DFT results

[DFT (r2SCAN)] Cd2Bi2S4IBr [Cm, no. 8], +2.4% biaxial strain in the (001) plane: volume = 27.2 Å3/atom
[DFT (PBE)] Sr2HfNbO6 [P4/mmm, no. 123]: volume = 13.9 Å3/atom